compound & symmetry & case & method & remark & net spin magnetization summed over all Hf sites [electrons] & net spin magnetization summed over all O sites [electrons] & net spin magnetization summed over all Ti sites [electrons] \\
\hline
orthorhombic hafnium oxide HfO2 & Pca21, no. 29 & hafnium-site titanium (Ti_{Hf}), charge +2, spin 1, about C1 symmetry & DD-PBE0 on HSE06 geometries & a lower, rearranged state exists; the electron may be partly the host's own & -0.04 & 2.10 & -0.06 \\